Relaxed structures from a DFT study of atomic H adsorbed on Al-terminated Al3Ti(110) precovered with 3.6 CH3CH(CH3)O per nm²

They can include metastable forms and reference structures, such as a clean host or a free molecule. Learned potentials proposed many of the starting structures, and made any amorphous part.

A slab (Al66C15H36O5Ti18), relaxed in rev-vdW-DF2 with the first 48 atoms held:
140
Lattice="10.842 0 0 -2.7105 12.9145 0 0 0 25" pbc="T T F"
Al 1.355 2.152 6
Al 4.066 2.152 6
Al 6.776 2.152 6
Al 9.487 2.152 6
Al -1.355 6.457 6
Al 1.355 6.457 6
Al 4.066 6.457 6
Al 6.776 6.457 6
Al -1.355 10.762 6
Al 1.355 10.762 6
Al 4.066 10.762 6
Al 6.776 10.762 6
Al 0 0 7.355
Ti 2.711 0 7.355
Al 5.421 0 7.355
Ti 8.132 0 7.355
Ti 0 4.305 7.355
Al 2.71 4.305 7.355
Ti 5.421 4.305 7.355
Al 8.132 4.305 7.355
Al 0 8.61 7.355
Ti 2.711 8.61 7.355
Al 5.421 8.61 7.355
Ti 8.131 8.61 7.355
Al 1.355 2.152 8.71
Al 4.066 2.152 8.71
Al 6.776 2.152 8.71
Al 9.487 2.152 8.71
Al -1.355 6.457 8.71
Al 1.355 6.457 8.71
Al 4.066 6.457 8.71
Al 6.776 6.457 8.71
Al -1.355 10.762 8.71
Al 1.355 10.762 8.71
Al 4.066 10.762 8.71
Al 6.776 10.762 8.71
Ti 0 0 10.066
Al 2.711 0 10.066
Ti 5.421 0 10.066
Al 8.132 0 10.066
Al 0 4.305 10.066
Ti 2.71 4.305 10.066
Al 5.421 4.305 10.066
Ti 8.132 4.305 10.066
Ti 0 8.61 10.066
Al 2.711 8.61 10.066
Ti 5.421 8.61 10.066
Al 8.131 8.61 10.066
Al 1.341 2.145 11.406
Al 6.784 2.148 11.402
Al 9.5 2.139 11.402
Al 4.056 2.152 11.406
Al 1.368 6.445 11.417
Al 4.054 6.444 11.433
Al 6.773 6.435 11.422
Al 9.485 6.44 11.412
Al -1.364 10.771 11.421
Al 1.361 10.789 11.447
Al 4.061 10.786 11.448
Al 6.785 10.768 11.424
Ti -0.007 4.304 12.697
Ti 8.13 8.582 12.71
Ti 2.709 8.666 12.715
Ti 2.711 0.03 12.768
Al 5.42 0.033 12.836
Ti 8.132 0.029 12.767
Ti 5.419 4.266 12.771
Al -2.709 12.9 12.832
Al 2.696 4.297 12.878
Al 8.139 4.284 12.862
Al -0.028 8.612 13.044
Al 5.445 8.602 13.048
Al 4.063 2.146 14.068
Al 6.772 2.143 14.061
Al 1.366 2.158 14.108
Al 9.473 2.152 14.099
Al 1.272 6.384 14.074
Al 4.127 6.39 14.115
Al 6.767 6.402 14.134
Al 9.489 6.417 14.116
Al -1.3 10.835 14.101
Al 6.73 10.829 14.104
Al 1.354 10.796 14.162
Al 4.076 10.799 14.157
H 2.711 9.379 14.347
O 2.673 6.525 15.326
O 8.14 10.669 15.406
O -0.006 2.094 15.45
O 8.14 6.237 15.483
O 2.719 11.143 15.499
H 5.434 0.252 15.968
H 8.142 8.662 15.973
H 8.351 4.258 16.084
H -0.022 0.172 16.25
C 8.147 9.652 16.465
C 2.721 12.192 16.499
C -0.015 1.214 16.622
H 6.058 5.001 16.644
C 8.205 5.25 16.559
H 3.38 8.707 16.716
H -0.531 9.653 16.655
H 5.99 9.688 16.684
H 4.876 12.143 16.706
H 0.565 12.156 16.697
H 2.144 1.33 16.815
H 8.667 1.354 16.808
C 2.547 6.708 16.765
H -0.507 5.517 16.86
H 1.523 7.095 16.931
H 1.964 4.643 17.041
H 4.58 7.415 17.012
C 3.552 7.749 17.23
H 3.704 4.946 17.27
C 6.892 5.249 17.32
C -1.425 9.803 17.283
C 6.893 9.805 17.304
C 1.458 12.073 17.334
C 3.979 12.069 17.339
C 1.244 1.466 17.433
C 9.568 1.483 17.427
C 2.697 5.357 17.445
C 9.4 5.573 17.44
H -1.371 10.805 17.736
H 1.244 2.493 17.833
H 9.58 2.512 17.82
H 6.704 6.236 17.773
H 6.862 10.795 17.785
H 9.304 6.587 17.86
H 1.434 11.102 17.854
H 3.996 11.102 17.867
H 6.917 4.495 18.122
H 6.867 9.032 18.089
H -1.405 9.053 18.089
H 1.421 12.877 18.085
H 4.018 12.878 18.085
H 1.3 0.764 18.28
H 9.502 0.785 18.277
H 9.47 4.856 18.273
H 3.465 7.907 18.316
H 2.538 5.448 18.532

A slab (Al66C15H36O5Ti18), relaxed in rev-vdW-DF2 with the first 48 atoms held:
140
Lattice="10.842 0 0 -2.7105 12.9145 0 0 0 25" pbc="T T F"
Al 1.355 2.152 6
Al 4.066 2.152 6
Al 6.776 2.152 6
Al 9.487 2.152 6
Al -1.355 6.457 6
Al 1.355 6.457 6
Al 4.066 6.457 6
Al 6.776 6.457 6
Al -1.355 10.762 6
Al 1.355 10.762 6
Al 4.066 10.762 6
Al 6.776 10.762 6
Al 0 0 7.355
Ti 2.711 0 7.355
Al 5.421 0 7.355
Ti 8.132 0 7.355
Ti 0 4.305 7.355
Al 2.71 4.305 7.355
Ti 5.421 4.305 7.355
Al 8.132 4.305 7.355
Al 0 8.61 7.355
Ti 2.711 8.61 7.355
Al 5.421 8.61 7.355
Ti 8.131 8.61 7.355
Al 1.355 2.152 8.71
Al 4.066 2.152 8.71
Al 6.776 2.152 8.71
Al 9.487 2.152 8.71
Al -1.355 6.457 8.71
Al 1.355 6.457 8.71
Al 4.066 6.457 8.71
Al 6.776 6.457 8.71
Al -1.355 10.762 8.71
Al 1.355 10.762 8.71
Al 4.066 10.762 8.71
Al 6.776 10.762 8.71
Ti 0 0 10.066
Al 2.711 0 10.066
Ti 5.421 0 10.066
Al 8.132 0 10.066
Al 0 4.305 10.066
Ti 2.71 4.305 10.066
Al 5.421 4.305 10.066
Ti 8.132 4.305 10.066
Ti 0 8.61 10.066
Al 2.711 8.61 10.066
Ti 5.421 8.61 10.066
Al 8.131 8.61 10.066
Al 1.354 2.134 11.412
Al 4.083 2.146 11.406
Al 6.759 2.147 11.425
Al 9.475 2.148 11.411
Al -1.345 6.461 11.427
Al 1.354 6.457 11.421
Al 4.079 6.486 11.421
Al 6.776 6.482 11.424
Al -1.349 10.743 11.411
Al 1.336 10.751 11.412
Al 4.056 10.767 11.408
Al 6.774 10.754 11.396
Ti -0.001 4.288 12.713
Ti 5.424 4.335 12.745
Ti -0.04 12.884 12.742
Al 10.794 0.042 12.778
Al 0.033 8.587 12.801
Ti 2.737 8.638 12.757
Al 5.441 8.649 12.84
Ti 8.151 8.661 12.774
Ti 5.424 12.879 12.783
Al 2.691 12.898 12.88
Al 8.143 4.33 13.083
Al 2.702 4.351 13.068
Al 3.97 2.08 14.028
Al 6.854 2.082 14.077
Al 9.494 2.123 14.126
Al 1.355 2.173 14.104
Al 4.075 6.517 14.127
Al 6.786 6.522 14.135
Al 1.425 6.579 14.098
Al 9.439 6.573 14.105
Al 1.423 10.742 14.11
Al 4.094 10.743 14.073
Al 6.8 10.774 14.052
H -1.196 12.413 14.144
Al -1.302 10.611 14.171
O 5.383 2.41 15.235
O 0.016 6.353 15.386
O 0.034 1.889 15.469
O 5.419 6.704 15.497
O 0.098 10.592 15.485
H -0.017 4.325 15.871
H 5.482 8.718 16.013
H 8.092 12.797 16.012
H 0.54 8.713 16.261
C 0.017 5.292 16.404
C 0.05 0.868 16.514
C 5.417 7.739 16.532
H 2.213 0.739 16.584
H 2.182 5.247 16.561
H 3.254 7.82 16.648
C 0.246 9.711 16.64
C 5.258 2.494 16.688
H 6.131 4.469 16.734
H 8.707 5.355 16.651
H -1.866 9.226 16.675
H 4.656 0.416 16.831
H 8.757 1.009 16.826
H 7.552 7.557 16.811
H 4.237 2.879 16.875
H 7.3 3.141 17.001
H 2.288 10.371 16.981
H 6.397 0.69 17.077
C 6.275 3.489 17.213
C 1.299 5.375 17.21
C 1.37 0.94 17.263
C 5.394 1.099 17.278
C 9.618 5.435 17.264
C 4.118 7.667 17.313
C 9.686 1.073 17.413
C 6.634 7.553 17.417
C -1.089 9.608 17.354
C 1.34 10.269 17.535
H 1.502 1.938 17.714
H 1.377 6.346 17.723
H -1.406 10.597 17.723
H -1.232 6.407 17.782
H 4.022 6.687 17.807
H 9.731 2.06 17.902
H 1.05 11.259 17.92
H 1.316 4.576 17.968
H 9.589 4.634 18.02
H 6.577 6.6 17.966
H 1.392 0.189 18.068
H 6.704 8.376 18.146
H 4.099 8.453 18.084
H 9.652 0.295 18.192
H -1.014 8.924 18.214
H 6.17 3.605 18.303
H 5.237 1.123 18.368
H 1.514 9.597 18.389

A slab (Al66C15H36O5Ti18), relaxed in rev-vdW-DF2 with the first 48 atoms held:
140
Lattice="10.842 0 0 -2.7105 12.9145 0 0 0 25" pbc="T T F"
Al 1.355 2.152 6
Al 4.066 2.152 6
Al 6.776 2.152 6
Al 9.487 2.152 6
Al -1.355 6.457 6
Al 1.355 6.457 6
Al 4.066 6.457 6
Al 6.776 6.457 6
Al -1.355 10.762 6
Al 1.355 10.762 6
Al 4.066 10.762 6
Al 6.776 10.762 6
Al 0 0 7.355
Ti 2.711 0 7.355
Al 5.421 0 7.355
Ti 8.132 0 7.355
Ti 0 4.305 7.355
Al 2.71 4.305 7.355
Ti 5.421 4.305 7.355
Al 8.132 4.305 7.355
Al 0 8.61 7.355
Ti 2.711 8.61 7.355
Al 5.421 8.61 7.355
Ti 8.131 8.61 7.355
Al 1.355 2.152 8.71
Al 4.066 2.152 8.71
Al 6.776 2.152 8.71
Al 9.487 2.152 8.71
Al -1.355 6.457 8.71
Al 1.355 6.457 8.71
Al 4.066 6.457 8.71
Al 6.776 6.457 8.71
Al -1.355 10.762 8.71
Al 1.355 10.762 8.71
Al 4.066 10.762 8.71
Al 6.776 10.762 8.71
Ti 0 0 10.066
Al 2.711 0 10.066
Ti 5.421 0 10.066
Al 8.132 0 10.066
Al 0 4.305 10.066
Ti 2.71 4.305 10.066
Al 5.421 4.305 10.066
Ti 8.132 4.305 10.066
Ti 0 8.61 10.066
Al 2.711 8.61 10.066
Ti 5.421 8.61 10.066
Al 8.131 8.61 10.066
Al 1.341 2.144 11.405
Al 6.784 2.148 11.402
Al 9.5 2.139 11.402
Al 4.056 2.152 11.406
Al 1.369 6.445 11.416
Al 4.055 6.444 11.432
Al 6.773 6.435 11.422
Al 9.485 6.439 11.412
Al -1.365 10.771 11.42
Al 1.361 10.789 11.446
Al 4.061 10.786 11.449
Al 6.784 10.767 11.425
Ti -0.005 4.303 12.696
Ti 8.13 8.581 12.71
Ti 2.709 8.665 12.715
Ti 2.71 0.029 12.768
Al 5.419 0.032 12.836
Ti 8.131 0.029 12.767
Ti 5.422 4.265 12.771
Al 8.132 12.9 12.832
Al 2.699 4.298 12.876
Al 8.141 4.283 12.861
Al -0.028 8.612 13.045
Al 5.445 8.603 13.048
Al 4.064 2.145 14.069
Al 6.773 2.142 14.061
Al 9.477 2.149 14.102
Al 1.37 2.162 14.104
Al 1.277 6.388 14.073
Al 4.13 6.389 14.115
Al 6.772 6.404 14.135
Al 9.494 6.414 14.115
Al -1.305 10.832 14.099
Al 6.725 10.832 14.106
Al 1.349 10.794 14.158
Al 4.071 10.796 14.16
H 2.706 9.374 14.348
O 2.677 6.518 15.328
O 8.136 10.667 15.406
O 0.003 2.091 15.451
O 8.15 6.232 15.483
O 2.705 11.141 15.499
H 5.487 0.251 15.964
H 8.123 8.656 15.964
H 8.242 4.238 16.064
H 0.142 0.169 16.239
C 8.142 9.644 16.46
C 2.711 12.194 16.496
C 0.032 1.204 16.616
C 8.195 5.235 16.55
H -0.536 9.626 16.634
H 0.548 12.262 16.622
H 8.708 1.125 16.713
H 6.042 5.161 16.735
H 3.36 8.688 16.743
H 5.986 9.695 16.694
H -0.49 5.325 16.753
C 2.557 6.677 16.77
H 4.852 12.036 16.775
H 2.16 1.542 16.896
H 1.528 7.043 16.948
H 2.009 4.598 17.015
H 4.58 7.411 17.02
H 3.744 4.925 17.241
C 3.548 7.726 17.244
C -1.424 9.776 17.27
C 6.894 9.805 17.308
C 1.417 12.136 17.287
C 9.564 1.339 17.37
C 2.732 5.317 17.428
C 6.923 5.331 17.373
C 9.453 5.458 17.375
C 3.933 12.016 17.38
C 1.227 1.573 17.479
H -1.358 10.773 17.734
H 9.454 2.361 17.766
H 6.839 6.325 17.843
H 9.459 6.476 17.797
H 6.874 10.796 17.789
H 1.329 11.169 17.807
H 1.103 2.587 17.891
H 3.884 11.055 17.916
H 4.106 0.028 18.037
H -1.404 9.017 18.067
H 6.868 9.033 18.093
H 3.99 12.83 18.119
H 9.534 0.633 18.215
H 6.922 4.566 18.166
H 9.5 4.736 18.205
H 1.324 0.866 18.318
H 3.462 7.869 18.333
H 2.578 5.389 18.516

A slab (Al66C15H36O5Ti18), relaxed in rev-vdW-DF2 with the first 48 atoms held:
140
Lattice="10.842 0 0 -2.7105 12.9145 0 0 0 25" pbc="T T F"
Al 1.355 2.152 6
Al 4.066 2.152 6
Al 6.776 2.152 6
Al 9.487 2.152 6
Al -1.355 6.457 6
Al 1.355 6.457 6
Al 4.066 6.457 6
Al 6.776 6.457 6
Al -1.355 10.762 6
Al 1.355 10.762 6
Al 4.066 10.762 6
Al 6.776 10.762 6
Al 0 0 7.355
Ti 2.711 0 7.355
Al 5.421 0 7.355
Ti 8.132 0 7.355
Ti 0 4.305 7.355
Al 2.71 4.305 7.355
Ti 5.421 4.305 7.355
Al 8.132 4.305 7.355
Al 0 8.61 7.355
Ti 2.711 8.61 7.355
Al 5.421 8.61 7.355
Ti 8.131 8.61 7.355
Al 1.355 2.152 8.71
Al 4.066 2.152 8.71
Al 6.776 2.152 8.71
Al 9.487 2.152 8.71
Al -1.355 6.457 8.71
Al 1.355 6.457 8.71
Al 4.066 6.457 8.71
Al 6.776 6.457 8.71
Al -1.355 10.762 8.71
Al 1.355 10.762 8.71
Al 4.066 10.762 8.71
Al 6.776 10.762 8.71
Ti 0 0 10.066
Al 2.711 0 10.066
Ti 5.421 0 10.066
Al 8.132 0 10.066
Al 0 4.305 10.066
Ti 2.71 4.305 10.066
Al 5.421 4.305 10.066
Ti 8.132 4.305 10.066
Ti 0 8.61 10.066
Al 2.711 8.61 10.066
Ti 5.421 8.61 10.066
Al 8.131 8.61 10.066
Al 1.341 2.145 11.405
Al 6.784 2.148 11.402
Al 9.5 2.14 11.402
Al 4.056 2.152 11.406
Al 1.369 6.445 11.416
Al 4.055 6.444 11.433
Al 6.773 6.436 11.422
Al 9.486 6.44 11.412
Al -1.364 10.771 11.421
Al 1.361 10.789 11.446
Al 4.061 10.786 11.449
Al 6.785 10.768 11.424
Ti -0.005 4.304 12.696
Ti 8.131 8.582 12.71
Ti 2.71 8.666 12.715
Ti 2.71 0.03 12.768
Al 5.419 0.033 12.836
Ti 8.132 0.029 12.767
Ti 5.422 4.266 12.772
Al 8.133 12.901 12.832
Al 2.699 4.298 12.876
Al 8.141 4.284 12.862
Al -0.027 8.613 13.046
Al 5.446 8.603 13.047
Al 4.064 2.146 14.068
Al 6.774 2.143 14.061
Al 1.37 2.162 14.104
Al 9.477 2.15 14.102
Al 1.277 6.388 14.073
Al 4.131 6.389 14.116
Al 6.772 6.405 14.135
Al 9.494 6.415 14.115
Al -1.304 10.833 14.1
Al 6.726 10.832 14.106
Al 1.35 10.796 14.159
Al 4.072 10.798 14.16
H 2.711 9.378 14.348
O 2.677 6.522 15.327
O 8.137 10.669 15.407
O 0.003 2.094 15.451
O 8.15 6.24 15.483
O 2.707 11.143 15.499
H 5.472 0.254 15.962
H 8.121 8.662 15.976
H 8.255 4.25 16.077
H 0.121 0.173 16.245
C 8.141 9.653 16.466
C 2.711 12.196 16.496
C 0.028 1.211 16.619
C 8.198 5.249 16.557
H -0.536 9.633 16.641
H 0.549 12.243 16.638
H 8.703 1.161 16.731
H 6.044 5.158 16.732
H 3.37 8.704 16.723
H 5.986 9.71 16.7
H -0.489 5.365 16.768
C 2.555 6.698 16.767
H 4.855 12.064 16.758
H 2.162 1.519 16.883
H 1.527 7.074 16.937
H 1.993 4.626 17.033
H 4.582 7.421 17.016
C 3.551 7.746 17.233
H 3.729 4.945 17.262
C -1.425 9.788 17.276
C 6.894 9.821 17.313
C 1.423 12.125 17.297
C 9.566 1.368 17.381
C 2.718 5.345 17.441
C 6.921 5.34 17.373
C 9.449 5.488 17.386
C 3.941 12.034 17.369
C 1.233 1.566 17.473
H -1.357 10.789 17.733
H 9.473 2.394 17.771
H 6.826 6.337 17.834
H 9.442 6.508 17.805
H 6.876 10.815 17.789
H 1.35 11.156 17.817
H 1.127 2.584 17.88
H 3.908 11.072 17.907
H 4.109 0.016 18.047
H -1.406 9.035 18.078
H 6.866 9.053 18.103
H 3.995 12.848 18.108
H 9.533 0.668 18.231
H 6.924 4.582 18.172
H 9.502 4.769 18.218
H 1.326 0.861 18.314
H 3.462 7.9 18.321
H 2.56 5.43 18.527

A slab (Al66C15H36O5Ti18), relaxed in rev-vdW-DF2 with the first 48 atoms held:
140
Lattice="10.842 0 0 -2.7105 12.9145 0 0 0 25" pbc="T T F"
Al 1.355 2.152 6
Al 4.066 2.152 6
Al 6.776 2.152 6
Al 9.487 2.152 6
Al -1.355 6.457 6
Al 1.355 6.457 6
Al 4.066 6.457 6
Al 6.776 6.457 6
Al -1.355 10.762 6
Al 1.355 10.762 6
Al 4.066 10.762 6
Al 6.776 10.762 6
Al 0 0 7.355
Ti 2.711 0 7.355
Al 5.421 0 7.355
Ti 8.132 0 7.355
Ti 0 4.305 7.355
Al 2.71 4.305 7.355
Ti 5.421 4.305 7.355
Al 8.132 4.305 7.355
Al 0 8.61 7.355
Ti 2.711 8.61 7.355
Al 5.421 8.61 7.355
Ti 8.131 8.61 7.355
Al 1.355 2.152 8.71
Al 4.066 2.152 8.71
Al 6.776 2.152 8.71
Al 9.487 2.152 8.71
Al -1.355 6.457 8.71
Al 1.355 6.457 8.71
Al 4.066 6.457 8.71
Al 6.776 6.457 8.71
Al -1.355 10.762 8.71
Al 1.355 10.762 8.71
Al 4.066 10.762 8.71
Al 6.776 10.762 8.71
Ti 0 0 10.066
Al 2.711 0 10.066
Ti 5.421 0 10.066
Al 8.132 0 10.066
Al 0 4.305 10.066
Ti 2.71 4.305 10.066
Al 5.421 4.305 10.066
Ti 8.132 4.305 10.066
Ti 0 8.61 10.066
Al 2.711 8.61 10.066
Ti 5.421 8.61 10.066
Al 8.131 8.61 10.066
Al 1.35 2.134 11.436
Al 4.08 2.145 11.411
Al 6.765 2.147 11.426
Al 9.487 2.131 11.447
Al -1.347 6.468 11.428
Al 1.346 6.468 11.427
Al 4.07 6.482 11.421
Al 6.773 6.482 11.424
Al -1.34 10.75 11.4
Al 1.345 10.75 11.406
Al 4.058 10.763 11.409
Al 6.779 10.761 11.402
Ti -0.002 4.257 12.695
Ti 5.422 4.34 12.73
Ti -0.001 12.913 12.702
Al 0.003 8.594 12.84
Ti 2.712 8.636 12.766
Al 5.419 8.642 12.841
Ti 8.132 8.643 12.767
Ti 5.419 12.878 12.775
Al 5.409 0 12.885
Al -2.701 12.891 12.857
Al 2.721 4.344 13.034
Al 8.119 4.334 13.036
Al 3.973 2.108 14.05
Al 1.358 2.147 14.145
Al 6.854 2.109 14.086
Al 1.396 6.539 14.123
Al 4.059 6.517 14.131
Al 6.786 6.523 14.132
Al 9.448 6.543 14.123
Al 6.773 10.746 14.061
Al -1.36 10.755 14.104
Al 1.37 10.764 14.105
Al 4.065 10.751 14.068
Al 9.485 2.135 14.157
H 0.009 3.559 14.324
O 5.391 2.383 15.265
O 0.002 6.398 15.447
O 0.01 1.796 15.49
O 5.421 6.706 15.489
O 0.007 10.696 15.456
H 5.37 8.729 15.975
H -2.406 12.721 16.003
H -0.078 4.415 16.069
H 0.063 8.763 16.229
H 8.798 0.397 16.531
C 0.091 0.771 16.511
C -0.015 5.415 16.534
C 5.4 7.757 16.51
C 0.027 9.799 16.615
C 5.282 2.493 16.716
H 6.167 4.466 16.727
H 2.148 5.328 16.677
H 3.248 7.688 16.72
H 7.555 7.771 16.698
H 8.68 5.551 16.785
H 8.705 9.848 16.788
H 2.182 9.975 16.824
H 4.668 0.423 16.901
H 2.193 1.146 16.89
H 4.267 2.891 16.908
H 7.333 3.136 16.992
H 6.414 0.691 17.128
C 9.601 0.668 17.235
C 6.313 3.491 17.215
C 5.415 1.108 17.33
C 1.275 5.516 17.323
C 4.147 7.604 17.349
C 6.666 7.679 17.339
C 1.241 1.123 17.443
C 9.596 5.647 17.388
C -1.247 10.004 17.417
C 1.272 10.09 17.434
H 9.348 1.629 17.715
H 1.381 6.514 17.777
H -1.228 6.651 17.841
H -1.28 11.025 17.828
H 1.242 11.119 17.828
H 1.072 2.114 17.896
H 4.139 6.625 17.854
H 6.717 6.723 17.885
H 6.941 12.805 18.013
H 1.282 4.763 18.128
H 4.104 8.395 18.114
H 6.688 8.502 18.071
H 9.549 4.897 18.195
H 1.329 0.381 18.25
H 6.224 3.62 18.305
H -1.289 9.29 18.254
H 1.34 9.393 18.284
H 5.267 1.153 18.421

A slab (Al66C15H35O5Ti18), relaxed in rev-vdW-DF2 with the first 48 atoms held:
139
Lattice="10.842 0 0 -2.7105 12.9145 0 0 0 25" pbc="T T F"
Al 1.355 2.152 6
Al 4.066 2.152 6
Al 6.776 2.152 6
Al 9.487 2.152 6
Al -1.355 6.457 6
Al 1.355 6.457 6
Al 4.066 6.457 6
Al 6.776 6.457 6
Al -1.355 10.762 6
Al 1.355 10.762 6
Al 4.066 10.762 6
Al 6.776 10.762 6
Al 0 0 7.355
Ti 2.711 0 7.355
Al 5.421 0 7.355
Ti 8.132 0 7.355
Ti 0 4.305 7.355
Al 2.71 4.305 7.355
Ti 5.421 4.305 7.355
Al 8.132 4.305 7.355
Al 0 8.61 7.355
Ti 2.711 8.61 7.355
Al 5.421 8.61 7.355
Ti 8.131 8.61 7.355
Al 1.355 2.152 8.71
Al 4.066 2.152 8.71
Al 6.776 2.152 8.71
Al 9.487 2.152 8.71
Al -1.355 6.457 8.71
Al 1.355 6.457 8.71
Al 4.066 6.457 8.71
Al 6.776 6.457 8.71
Al -1.355 10.762 8.71
Al 1.355 10.762 8.71
Al 4.066 10.762 8.71
Al 6.776 10.762 8.71
Ti 0 0 10.066
Al 2.711 0 10.066
Ti 5.421 0 10.066
Al 8.132 0 10.066
Al 0 4.305 10.066
Ti 2.71 4.305 10.066
Al 5.421 4.305 10.066
Ti 8.132 4.305 10.066
Ti 0 8.61 10.066
Al 2.711 8.61 10.066
Ti 5.421 8.61 10.066
Al 8.131 8.61 10.066
Al 1.355 2.132 11.411
Al 4.082 2.147 11.408
Al 6.764 2.148 11.426
Al 9.483 2.13 11.42
Al -1.347 6.458 11.427
Al 1.347 6.461 11.425
Al 4.071 6.485 11.421
Al 6.773 6.482 11.423
Al -1.343 10.748 11.401
Al 1.344 10.753 11.403
Al 4.059 10.763 11.408
Al 6.781 10.76 11.405
Ti -0.001 4.276 12.716
Ti 5.421 4.334 12.742
Ti -0.004 12.909 12.696
Al 0.003 8.606 12.827
Ti 2.715 8.641 12.763
Al 5.421 8.642 12.842
Ti 8.131 8.643 12.763
Ti 5.422 12.875 12.771
Al -2.702 12.891 12.86
Al 2.7 12.9 12.876
Al 2.698 4.33 13.077
Al 8.142 4.319 13.078
Al 3.966 2.073 14.034
Al 1.351 2.122 14.114
Al 6.859 2.074 14.078
Al 9.492 2.11 14.133
Al 4.068 6.512 14.129
Al 6.78 6.515 14.129
Al 1.416 6.569 14.097
Al 9.432 6.567 14.1
Al 4.067 10.749 14.071
Al 6.773 10.749 14.065
Al -1.362 10.76 14.104
Al 1.37 10.765 14.105
O 5.386 2.394 15.234
O 0.007 6.341 15.379
O 0.014 1.915 15.491
O 5.423 6.695 15.495
O 0.006 10.687 15.456
H -0.015 4.324 15.91
H 5.416 8.71 16.013
H -2.54 12.835 16.051
H 0.087 8.751 16.217
C 0.007 5.303 16.421
C 0.07 0.908 16.547
C 5.416 7.729 16.531
H 2.17 5.273 16.597
H 8.695 5.362 16.649
C 0.028 9.784 16.609
H 8.759 0.738 16.679
C 5.261 2.477 16.687
H 6.156 4.442 16.74
H 3.26 7.703 16.721
H 7.57 7.68 16.736
H 4.632 0.406 16.827
H 2.214 1.104 16.8
H 8.704 9.782 16.757
H 2.177 9.998 16.843
H 4.245 2.876 16.874
H 7.311 3.1 16.997
H 6.377 0.658 17.076
C 6.291 3.458 17.214
C 1.282 5.418 17.234
C 9.618 0.941 17.338
C 5.379 1.079 17.275
C 9.601 5.457 17.267
C 1.296 1.173 17.405
C 4.152 7.594 17.357
C 6.674 7.602 17.369
C -1.259 9.961 17.395
C 1.259 10.091 17.445
H 1.351 6.407 17.714
H 9.479 1.925 17.815
H -1.257 6.44 17.766
H -1.322 10.983 17.802
H 1.204 11.116 17.845
H 1.241 2.178 17.854
H 4.118 6.609 17.851
H 6.695 6.634 17.896
H 1.297 4.647 18.02
H 9.569 4.671 18.039
H 9.632 0.169 18.125
H 4.118 8.377 18.13
H 6.713 8.409 18.117
H 1.365 0.432 18.217
H -1.294 9.249 18.235
H 6.19 3.571 18.305
H 1.331 9.389 18.29
H 5.221 1.105 18.365
